crystal; space group; method; result; measured
rhombohedral cadmium titanium nitride Cd2Ti4N3; R-3m; DFT-r2SCAN; "density 6.66 g/cm3; cohesive energy E_c 5.29 eV per atom; density of states at the Fermi level 0.437 per eV per atom"; -
Sr2PoBr2; P-3m1; r2SCAN+rVV10; "density 5.05 g/cm3; decomposition energy (negative if stable) 25 meV atom⁻¹; cohesive energy E_c 3.99 eV per atom"; -
hexagonal La2 O5 Sr1; P6_3/mmc; DFT-r2SCAN; "density 5.67 g/cm3; decomposition energy (negative if stable) 111 meV atom⁻¹; cohesive energy E_c 5.97 eV per atom"; -
orthorhombic monocalcium aluminate; Cmcm; DFT-r2SCAN; "density 3.95 g/cm3; decomposition energy (negative if stable) 90 meV atom⁻¹; cohesive energy E_c 6.18 eV per atom"; CaAl2O4 (P21/c): density 2.98 g/cm³